We ran PBE on a sheet of MoW2S3Se3 (remark: doubtful) and found that its electron affinity (EA) is 4.16 eV.

We ran PBE on a two-dimensional crystal of CuBr (cuprous bromide) and found that its electron affinity (EA) is 3.71 eV.

When a two-dimensional crystal of ordered Sb₂Se₁.₅Te₁.₅ (+1.5% biaxial strain in its plane) is calculated with HSE06@PBE (remark: doubtful), the electron affinity (EA) is 4.29 eV.

When a two-dimensional crystal of ZnO (zinc(II) oxide) (+1.5% biaxial strain in its plane) is calculated with r2SCAN, the electron affinity (EA) is 3.33 eV.

We ran r2SCAN on a two-dimensional crystal of Sb₂STe₂ (-1.2% biaxial strain in its plane) and found that its electron affinity (EA) is 4.16 eV.

When a two-dimensional crystal of GeS (germanium monosulfide) is calculated with PBEsol, the electron affinity (EA) is 3.48 eV.

When a two-dimensional crystal of Bi₃SbS₆ is calculated with PBEsol (remark: doubtful), the electron affinity (EA) is 5.29 eV.

We ran PBEsol on a sheet of ZrSSe (+0.8% biaxial strain in its plane) (remark: doubtful) and found that its electron affinity (EA) is 5.14 eV.

We ran PBE+SOC on a two-dimensional crystal of PtSe₂ (platinum diselenide) (+3% biaxial strain in its plane) and found that its electron affinity (EA) is 4.48 eV.

When a two-dimensional crystal of TiCrCl₆ is calculated with PBE+D2, the electron affinity (EA) is 5.02 eV.

When a two-dimensional crystal of IrNbS₄ (on the lattice of TaNbS4) is calculated with rSCAN, the electron affinity (EA) is 5.00 eV.

When a sheet of WMoSeS2Te (+1.6% uniaxial strain along a shortest lattice vector, other dimensions held) is calculated with rSCAN (remark: doubtful), the electron affinity (EA) is 4.61 eV.

When a two-dimensional crystal of TiSn₂S₃Se₃ is calculated with HSE06 (remark: doubtful), the electron affinity (EA) is 5.75 eV.

When a two-dimensional crystal of BP (boron phosphide) is calculated with PBEsol, the electron affinity (EA) is 4.30 eV.

When a two-dimensional crystal of HfZrSe₃Te is calculated with r2SCAN, the electron affinity (EA) is 4.98 eV.

When a sheet of MgSnS2 is calculated with PBE+SOC (remark: doubtful), the electron affinity (EA) is 4.64 eV.

When a two-dimensional crystal of Mg₂SnSe₆Te is calculated with PW91 (remark: doubtful), the electron affinity (EA) is 4.91 eV.

We ran PBE on a sheet of Sb4S3Se3 (-1% biaxial strain in its plane) (remark: doubtful) and found that its electron affinity (EA) is 4.45 eV.

When a sheet of As2SeS2 is calculated with HSE06, the electron affinity (EA) is 3.42 eV.

When a two-dimensional crystal of MoS₂ (molybdenum disulphide) (+1.6% biaxial strain in its plane) is calculated with PBE, the electron affinity (EA) is 4.46 eV.

When a two-dimensional crystal of Sb₂Se₃ (antimony triselenide) (-2% biaxial strain in its plane) is calculated with PBE, the electron affinity (EA) is 4.30 eV.

When a two-dimensional crystal of Ge₅SnO₆ is calculated with PBE (remark: doubtful), the electron affinity (EA) is 2.68 eV.

We ran PBE on a two-dimensional crystal of Sb₂Te₃ (antimony(III) telluride) (+1% biaxial strain in its plane) and found that its electron affinity (EA) is 4.49 eV.

When a two-dimensional crystal of GeSSe (on the lattice of SnSSe) is calculated with HSEsol (remark: doubtful), the electron affinity (EA) is 6.05 eV.

When a sheet of WMoS4 is calculated with HSE06, the electron affinity (EA) is 4.07 eV.

We ran r2SCAN on a two-dimensional crystal of TiF₃ (titanium(III) fluoride) (-2% biaxial strain in its plane) and found that its electron affinity (EA) is 4.64 eV.

When a two-dimensional crystal of Ga₄N₃Cl₃ (-1% uniaxial strain along a shortest lattice vector) is calculated with PBE+D3(BJ) (remark: doubtful), the electron affinity (EA) is 4.06 eV.

We ran HSE06@PBE on a two-dimensional crystal of BiOCl (bismuth chloride oxide) and found that its electron affinity (EA) is 4.24 eV.

When a sheet of Sb4S3SeTe2 (+2.4% uniaxial strain in its plane, at right angles to a shortest lattice vector) is calculated with LDA (remark: doubtful), the electron affinity (EA) is 4.93 eV.

We ran PBE on a two-dimensional crystal of GeSb₂STe₃ (remark: doubtful) and found that its electron affinity (EA) is 4.48 eV.

We ran HSE06 on a two-dimensional crystal of Hf₃S₄Se₂ and found that its electron affinity (EA) is 4.84 eV.

We ran PBE on a two-dimensional crystal of AgBiCl₄ and found that its electron affinity (EA) is 4.45 eV.